Simulation summary

| Compound | System | Functional | Remark | Quadrupole coupling constant C_Q of ¹¹⁵In [MHz] |
|---|---|---|---|---|
| InGaZnO4 in a low-density amorphous state at 4.75 g/cm³ | In atom (bonded to 6 O at 2.06 to 2.36 Å), defect-free, melt-quenched sample 3 | LAK on r2SCAN geometries | such values missed their lab check, which had only other elements; a learned potential made the glass | -199 |